| Compound | System | Theory | Mean interatomic distance of the C-Mo bonds to the surface [Å] | Mean interatomic distance of the N-Mo bonds to the surface [Å] | Mean q<sub>B</sub> of the largest adsorbed fragment of each molecule [e] | Supercell dipole moment change from the uninhibited surface, positive when the positive end points to the vacuum [e Å] |
|---|---|---|---|---|---|---|
| clean Mo(110) | inhibitor layer of N,N-dimethylaniline (bound by PhNMe2 → C8H10N* + ½ H2), 1.54 nm² surface unit cell, packing density 0.7 molecules/nm² | r2SCAN+rVV10 | 2.45 | 2.21 | -1.40 | 0.81 |